A free-standing 0.64 nm thick (100) film of TiN (Fm-3m) (3 atomic layers, with 5.6 N atoms/nm² adsorbed in an ordered layer on the top face) was studied in RPBE on rescaled r2SCAN geometries (remark: this method missed its lab check on elements' work functions), where its work function (mean of the top and bottom faces) equals 3.62 eV.